crystal & space group & functional & remark & result \\
\hline
Ca2BiNbO6 & Cmc21 & r2SCAN meta-GGA & - & bulk modulus 61 GPa \\
orthorhombic RbLiUSe$_3$ & Cmcm & HSE06 hybrid DFT & - & calculated least direct gap 2.55 eV \\
orthorhombic Ag$_2$AuZn$_3$ & Fmmm & r2SCAN meta-GGA & - & mean interband ε2 from 800 to 2500 nm 36 \\
orthorhombic La$_2$IrZn & Amm2 & r2SCAN meta-GGA & - & mean interband ε2 from 800 to 2500 nm 38 \\
hexagonal InCr$_3$Se$_3$ & P6$_3$/m & r2SCAN meta-GGA & - & distance to the next valence band of its spin 0.00 eV \\
orthorhombic Sr$_3$V$_2$H$_2$O$_5$ & Immm & r2SCAN meta-GGA & - & electrons per atom (filled shells, V 3d) 3.4; band centre from the valence band top (filled shells, V 3d) -2.43 eV; electrons per atom (filled shells, O 2p) 5.2; band centre from the valence band top (filled shells, O 2p) -3.94 eV; electrons per atom (filled shells, H 1s) 1.4; band centre from the valence band top (filled shells, H 1s) -4.90 eV \\
LaMgAg2 & R-3m & r2SCAN meta-GGA & - & unscreened plasma energy of free electrons 4.87 eV; least unscreened plasma energy over polarisations 3.50 eV; lowest plasmon 10.08 eV; plasmonic quality −ε1/ε2 at 633 nm 0.51; sunlight absorbed by an opaque piece 39 %; daylight through a 10 nm film 37 % \\
triclinic C$_6$H$_3$N$_2$SBr & P$\bar{1}$ & r2SCAN+rVV10 & - & elastic constant (C11) 16.5 GPa; elastic constant (C12) 7.4 GPa; elastic constant (C13) 7.2 GPa; elastic constant (C22) 26.0 GPa; elastic constant (C23) 5.9 GPa; elastic constant (C33) 31.2 GPa \\
tetragonal Sr$_2$MgOsO$_6$ & I4/m & HSE06 hybrid DFT & - & calculated band gap 0.15 eV \\
monoclinic Rb$_3$RhF$_7$ & Cm & r2SCAN shifted to the HSE06 gap & - & refractive index at 589 nm (at 38° from c) 1.52; refractive index at 589 nm (at 37° from a) 1.57; refractive index at 589 nm (along b) 1.57 \\
tetragonal SrMg$_2$Ag$_2$ & I4/mmm & r2SCAN meta-GGA & - & states at the Fermi level per eV per atom of its element (Sr 4d) 0.85; states at the Fermi level per eV per atom of its element (Ag 4d) 0.030 \\
CsHfPS5 & P-1 & HSE06 hybrid DFT & - & calculated least direct gap 3.11 eV; calculated band gap with spin-orbit coupling 2.98 eV; calculated least direct gap with spin-orbit coupling 3.11 eV \\
tetragonal Ni$_7$SbP$_2$ & I4/mmm & r2SCAN meta-GGA & - & unscreened plasma energy of free electrons 4.41 eV; least unscreened plasma energy over polarisations 2.84 eV; lowest plasmon 21.26 eV; plasmonic quality −ε1/ε2 at 633 nm 0.17; sunlight absorbed by an opaque piece 41 %; daylight through a 10 nm film 30 % \\
orthorhombic LiTl$_2$SrBr$_5$ & Cmc2$_1$ & HSE06 hybrid DFT & - & calculated least direct gap 3.85 eV; calculated band gap with spin-orbit coupling 3.53 eV; calculated least direct gap with spin-orbit coupling 3.55 eV \\
RbErZnS3 & Cmcm & r2SCAN+rVV10 & - & mean Bader basin volume (Rb) 27.2 Å³; mean Bader basin volume (Er) 14.5 Å³; mean Bader basin volume (Zn) 12.7 Å³; mean Bader basin volume (S) 31.4 Å³ \\
triclinic AcInSn$_2$Br$_8$ & P$\bar{1}$ & r2SCAN+rVV10 & - & field gradient Vzz (Sn) -10.2 ×10²¹ V/m²; field gradient's asymmetry (Sn) 0.15 \\
tetragonal Sc$_4$Co$_3$Au & P4/mmm & r2SCAN meta-GGA & metallic, and in good metals electrons carry most of the heat & bulk over shear modulus 1.73; longitudinal sound speed 5.18 km/s; transverse sound speed 2.96 km/s; mean sound speed 3.29 km/s; Debye temperature 383 K; minimum lattice thermal conductivity 0.95 W/(m K) \\
rhombohedral Ca$_2$RhGa & R3m & r2SCAN+rVV10 & - & states at the Fermi level per eV per atom of its element (Ca 3d) 0.39; states at the Fermi level per eV per atom of its element (Rh 4d) 0.45; states at the Fermi level per eV per atom of its element (Ga 4s) 0.074; states at the Fermi level per eV per atom of its element (Ga 4p) 0.69 \\
rhombohedral Sc$_4$CuAu$_2$Ga & R$\bar{3}$m & r2SCAN meta-GGA & - & field gradient Vzz (Cu) 0.13 ×10²¹ V/m²; field gradient's asymmetry (Cu) 0.00; quadrupole coupling size (Cu) 0.702 MHz; highest NQR line (Cu) 0.351 MHz; field gradient Vzz (Ga) -0.43 ×10²¹ V/m²; field gradient's asymmetry (Ga) 0.00 \\
hexagonal LaIr$_6$Ge$_4$ & P$\bar{6}$m2 & r2SCAN meta-GGA & - & mean Bader basin volume (La) 19.0 Å³; mean Bader basin volume (Ir) 18.1 Å³; mean Bader basin volume (Ge) 12.1 Å³ \\
cubic La$_3$CSb & Pm$\bar{3}$m & r2SCAN+rVV10 & - & interband ε2 (3 eV) 9.2; interband ε2 (5 eV) 9.2 \\
tetragonal V$_4$Mo$_4$Cr & I4/mmm & r2SCAN meta-GGA & - & interband ε2 (3 eV) 24; interband ε2 (5 eV) 13 \\
Na2Cu7O2(SeO3)4Cl4 & P-1 & HSE06 hybrid DFT & - & sizes of the largest moments within atomic spheres (Cu) 0.74 μB; sizes of the largest moments within atomic spheres (O) 0.14 μB \\
La5AlSi2O13 & Pm & r2SCAN meta-GGA & - & mean Bader basin volume (La) 18.4 Å³; mean Bader basin volume (Al) 3.5 Å³; mean Bader basin volume (Si) 2.8 Å³; mean Bader basin volume (O) 15.2 Å³ \\
LiFe4CrO8 & C2/m & r2SCAN+U & - & mean Bader basin volume (Li) 2.8 Å³; mean Bader basin volume (Fe) 8.4 Å³; mean Bader basin volume (Cr) 7.5 Å³; mean Bader basin volume (O) 12.4 Å³ \\
monoclinic NaAsTe$_2$ & C2 & HSE06 hybrid DFT & - & calculated band gap 0.98 eV \\
Tl4N2Br5 & C2/m & r2SCAN+rVV10 & - & electrons per atom (filled shells, Tl 6s) 1.9; band centre from the Fermi level (filled shells, Tl 6s) -4.01 eV; electrons per atom (filled shells, Tl 6p) 0.7; band centre from the Fermi level (filled shells, Tl 6p) -2.68 eV; electrons per atom (filled shells, N 2p) 3.0; band centre from the Fermi level (filled shells, N 2p) -6.59 eV \\
cubic Cu$_3$MgFe$_4$O$_{12}$ & Im$\bar{3}$ & r2SCAN+U & - & net magnetic moment 0.45 μB/atom \\
hexagonal V$_3$S$_4$ (trivanadium tetrasulfide) & P6$_3$/m & HSE06 hybrid DFT & - & calculated least direct gap 1.15 eV \\
Pm3MgAlS7 & P63 & HSE06 hybrid DFT & 4f levels left out & calculated band gap 3.46 eV \\
YZr2Fe9 & R-3m & r2SCAN meta-GGA & - & elastic constant (C11) 243 GPa; elastic constant (C12) 72.9 GPa; elastic constant (C13) 90.5 GPa; elastic constant (C33) 258 GPa; elastic constant (C44) 72.9 GPa; elastic constant (C14) 8.3 GPa \\
Ca4Ag5Zn2 & P2/m & r2SCAN meta-GGA & - & states at the Fermi level 0.46 per eV per atom \\